{"formula": "GaInZnS3Te", "sg": "P1", "xc": "WC", "mean electron effective mass [m_e]": 0.18}
{"formula": "Al5MoTi2", "sg": "Pmmm", "xc": "DFT (PBEsol)", "formation energy [eV/atom]": -0.35}